Computed values

Q: What does r²SCAN+U give for K<sub>2</sub>LiFeO<sub>3</sub> (space group Cmme)?
A: The enthalpy of formation is -1.75 eV/atom.

Task: estimate the r²SCAN+D4 result for CuC3N3H4Br (space group P-1).
Answer: enthalpy of formation -0.07 eV/atom

Task: estimate the r²SCAN result for La4Sc4BO11 (space group C2/m).
Answer: enthalpy of formation -3.25 eV/atom

Q: What does r²SCAN give for Ag<sub>7</sub>Au<sub>2</sub> (space group P-31m)?
A: The enthalpy of formation is -0.04 eV/atom.

Q: What does r²SCAN give for Sr<sub>3</sub>Ga<sub>2</sub>O<sub>6</sub> (space group I4/mmm)?
A: The enthalpy of formation is -2.65 eV/atom.

Q: What does r²SCAN give for Ba<sub>2</sub>MoO<sub>4</sub> (space group I4/mmm) (no spin)?
A: The enthalpy of formation is -2.67 eV/atom.

Task: estimate the HSE06+D3 result for TiSn<sub>3</sub>O<sub>8</sub> (space group Immm).
Answer: enthalpy of formation -2.12 eV/atom

Task: estimate the r²SCAN result for Si<sub>3</sub>As<sub>4</sub> (space group I-42m).
Answer: enthalpy of formation -0.05 eV/atom

Task: estimate the r²SCAN result for BaCa<sub>6</sub>O(PO<sub>4</sub>)<sub>4</sub> (space group R-3m).
Answer: enthalpy of formation -3.17 eV/atom

Q: What does r²SCAN give for LaSnBi (space group P4/nmm)?
A: The enthalpy of formation is -0.72 eV/atom.

Q: What does r²SCAN give for Mn11Sn8 (space group Pnma)?
A: The enthalpy of formation is 0.03 eV/atom.

As measured, Sr3Al2O6 (Pa-3) has a formation enthalpy of -844.79 kcal/mol (298 K).
Q: What does r²SCAN+rVV10 give for Sr3Al2O6 (space group P21/c)?
A: The enthalpy of formation is -3.21 eV/atom.